First-principles data

Compound; Space group; System; Theory; Remark; Result
Mg1 O2 Sn1; P4mm; at 2 GPa; rev-vdW-DF2; -; volume 16.3 Å³ per atom
Ba2 O6 Sn1 Zr1; P4/mmm; -; PBEsol; -; "elastic constant C33 305.0 GPa; elastic constant C44 91.02 GPa"
ordered TiGe0.5Si1.5; C2; -; PBEsol; -; formation energy -0.62 eV per atom
Bi1 Sb1 Te1; P3m1; -; PET-OMAD-S (machine-learned potential); doubtful: it includes the strain energy of another functional's geometry; formation energy -0.09 eV per atom